Compound; Symmetry; System; Functional; Remark; Result
polar orthorhombic (Pca21) Hf0.5Zr0.5O2 with Ce on 18.8% of the cation sites; -; stress-free, one quasi-random Hf13Zr13Ce6O64 cell, uniform polarization reversal with oxygen crossing the cation planes, through Pbcm; DFT (LDA); "the same calculation in r2SCAN+rVV10 missed its lab check; real films switch at far lower fields"; "intrinsic coercive field from the path's steepest slope (forward) 14.6 MV/cm; intrinsic coercive field from the path's steepest slope (backward) 14.3 MV/cm"
CH2C(O)O adsorbed on Ir(111) precovered with 9.7 O per nm²; -; 1.03 nm² cell; rev-vdW-DF2; "the layer rearranges into a higher form than its reference, and a lower one may exist; the search may have missed a lower arrangement of the layer"; "shortest bond from adsorbate C to surface Ir 2.19 Å; shortest bond from adsorbate O to surface Ir 2.08 Å; C-H bond length within the adsorbate 1.09 Å; C-C bond length within the adsorbate 1.46 Å; C-O bond length within the adsorbate 1.31 Å"
gas-phase reaction Al(C2H5)2I → Al(C2H5) + CH3CH2I; -; -; ωB97M(2)//PBE0-D3(BJ); not checked against measurements; reaction enthalpy at 298 K 297.4 kJ/mol
gas-phase dissociative electron attachment e⁻ + La(OMe)2 → La(OMe)⁻ + OCH3; -; -; B2GP-PLYP-D3(BJ)//ωB97X-D3(BJ); "not checked against measurements; spin-contaminated"; thermochemical threshold energy at 0 K 4.34 eV
ZrRuP; Pnma; r2SCAN structure, axes b < a < c; DFT-PBEsol; -; "ballistic conductance per area (across the (001) plane) 0.472 ×10¹⁵ S/m²; ballistic conductance per area (across the (100) plane) 0.395 ×10¹⁵ S/m²; ballistic conductance per area (across the (010) plane) 0.433 ×10¹⁵ S/m²; ballistic conductance per area (across the (110) plane) 0.400 ×10¹⁵ S/m²; ballistic conductance per area (across the (101) plane) 0.449 ×10¹⁵ S/m²; ballistic conductance per area (across the (011) plane) 0.456 ×10¹⁵ S/m²"
amorphous SiO2 with 4.1×10¹⁴ OH/cm²; -; "reaction O-H* + HfCp2Cl2 → O-Hf(C5H5)2Cl* + HCl (HfCp2Cl2 = dichlorobis(cyclopentadienyl)hafnium) at a full inhibitor layer of bis(dimethylamino)dimethylsilane (bound by SiMe2(NMe2)2 + H* → SiC4H12N* + C2H7N; 2.1 per nm²), 1.45 nm² supercell"; r2SCAN+rVV10; "an unconfirmed saddle; one patch of a glass that a learned potential made; the slab has a lower form"; "Bader charge of the reacting O atom at the transition state -1.50 e; Bader charge of the reacting H atom at the transition state 0.48 e; Bader charge of the reacting Hf atom at the transition state 2.30 e; Bader charge of the reacting Cl atom at the transition state -0.56 e"
zinc-blende Ge0.5Si0.5; -; Pb incorporated on the Si sublattice, ordered structure, neutral charge state, defect concentration 1×10²⁰ cm⁻³; r2SCAN + T-matrix and Boltzmann transport; "this method missed its lab check; the real, disordered material conducts heat much less well"; "mean phonon-defect scattering rate from the mass change alone (0.5 THz) 0.064 ns⁻¹; mean phonon-defect scattering rate from the mass change alone (1 THz) 1.5 ns⁻¹; mean phonon-defect scattering rate from the mass change alone (1.5 THz) 17 ns⁻¹; mean phonon-defect scattering rate from the mass change alone (2 THz) 220 ns⁻¹; mean phonon-defect scattering rate from the mass change alone (3 THz) 55 ns⁻¹; mean phonon-defect scattering rate from the mass change alone (4 THz) 39 ns⁻¹"
gaseous SiF3(NEtMe); -; -; PBE0-D3(BJ); -; "dipole moment 3.00 D; HOMO energy -7.25 eV; calculated HOMO-LUMO gap 6.96 eV; zero-point energy 318.1 kJ/mol; standard entropy at 298 K 412 J/(mol K); harmonic wavenumber of the strongest infrared band 984 cm-1"
electron-induced dipolar dissociation of gaseous Ti(O)H into O⁻ and TiH⁺; -; -; B2GP-PLYP-D3(BJ)//ωB97X-D3(BJ); not checked against measurements; thermochemical threshold energy at 0 K 12.32 eV
formation of GeHF(GeH3)2 and SiH4 from HF and GeH(GeH3)2(SiH3) in aqueous solution; -; 1 M undissociated species in pure water, implicit solvent only; DLPNO-CCSD(T)/CBS//B3LYP-D4 plus ωB97M-V/SMD solvation; "checked against only a few measurements; the continuum hydrates HF too weakly"; Gibbs energy of reaction at 25 °C -19.7 kJ/mol
clean (111) surface of copper; -; "band of the rock of CH3 bonded to C (mixed with the C-C stretch of CH3 bonded to C; one mode per cell) at the reacting site after the step EtSH → SEt* + H* (EtSH dissociates at a bond to H), cell area 0.9 nm²"; r2SCAN+rVV10; "such values missed their lab check in r2SCAN+rVV10; the product may have lower forms"; "harmonic wavenumber 971 cm-1; harmonic wavenumber with D in place of H 754 cm-1"
reaction RuCp2* → Ru(cyclo[CCHCHCHCH])(Cp)* + H* on Ru(0001) precovered with 3.8 NH per nm²; -; surface cell area 1.59 nm²; RPBE//rev-vdW-DF2; the reactant is unbound in this method, so this means little; activation barrier from the adsorbed reactant 1.04 eV